A (21-31) slab of Re3Ir4 [No. 176] was studied in r²SCAN, where its work function equals 5.26 eV.
A (210) slab of BaTaO3 [No. 221] was studied in r²SCAN+rVV10, where its work function equals 2.23 eV.
A (113) slab of LiCaB9 [No. 123] was studied in r²SCAN, where its work function equals 4.20 eV.
Within r²SCAN, a (20-1) slab of PtRhO4 [No. 10] is found to have a work function of 6.28 eV.
Within r²SCAN, a (0001) slab of CsTiTa2S6 [No. 193] is found to have a work function of 1.42 eV.
Within PBEsol, the (102) surface of BaPtAu2Ga4 [P4/mmm] is found to have a work function of 3.70 eV.
Within r²SCAN, a (021) slab of Ho3Pt [No. 62] is found to have a work function of 3.26 eV.
Within r²SCAN, a (105) slab of LaNi3Ge3 [No. 129] (ISPIN = 1) is found to have a work function of 4.21 eV.
Within r²SCAN, a (010) slab of TiRu7O16 [No. 71] is found to have a work function of 5.69 eV.
A (20-21) slab of SrZn5 [No. 191] was studied in r²SCAN, where its work function equals 3.37 eV.
Within r²SCAN+rVV10, a (001) slab of Ba2Ac3O2N2H [No. 139] is found to have a work function of 2.44 eV.
A (311) slab of HfRe [No. 227] was studied in PBEsol, where its work function equals 3.82 eV.
Within r²SCAN+rVV10, a (001) slab of K2Ca3Co8Ge8 [No. 139] is found to have a work function of 2.39 eV.
A (010) slab of Ca5YGe3 [No. 44] was studied in PBEsol, where its work function equals 2.77 eV.
Within r²SCAN, a (001) slab of Zn8Ti12N9 [No. 2] is found to have a work function of 4.17 eV.
A (301) slab of TiTa2 [No. 136] was studied in r²SCAN, where its work function equals 3.75 eV.